Calculated properties

bare Cu(111), surface Cu atom (bonded to 9 Cu, and to 2 Co of the adsorbate; level with the adsorbate-free surface's top heavy atom) beside the adsorbed product of the step CCTBA → CO* + C11H10Co2O5* (CCTBA dissociates at its Co-C bond), coverage 1.14 per nm² by r2SCAN on r2SCAN+rVV10 geometries (remark: the product may have lower forms) → ground-state partial charge on Cu from Bader analysis -0.06 e, Bader charge of Cu with the core hole (hole charge included) 0.46 e